Simulation summary

Mg3Pd4Ga2 [P-3m1] by r²SCAN -> density 7.635 g/cm³, mean distance to the nearest neighbour 2.667 Å, lattice constant a 4.376 Å, lattice constant c 8.368 Å, mean distance from the Ga site to its 14 nearest neighbours 2.883 Å